crystal & case & theory & remark & segregation energy from an interstitial site in bulk Cu (negative if bound) [eV] \\
\hline
O at the Σ27 (115)[1-10] symmetric tilt grain boundary in fcc Cu & most stable interstitial site, one solute atom per 1.00 nm² & r2SCAN & this method missed its lab check & -0.80 \\